First-principles data

formula, system, theory, remark, result
bare Co(0001), "band of the symmetric Mo-F stretch of F bonded to Co and Mo (one mode per cell) at the reacting site after the step MoF6 → MoF5* + F*, 0.8 nm² cell", r²SCAN+rVV10, the product may have lower forms, ⟨d⟩ of the stretching bonds 1.940 angstrom; Cartesian interatomic force constant along the bond 14.5 eV/Å²
hydroxylated (101) face of α-cristobalite SiO2 with 4.9 OH nm⁻² present as single silanols, "band of the O-H stretch of OH bonded to Al (2 modes per cell) at the reacting site before the step Al-O-H* + Hf(NMe2)4 → Al-O-Hf(NMe2)3* + HNMe2 (earlier: AlMe3 monomer binds at O-H and loses Me as CH4, then H2O replaces the grafted group's Me with OH, releasing CH4 (twice)), 1.6 nm² per periodic cell", PBEsol, -, ⟨d⟩ of the stretching bonds 0.967 angstrom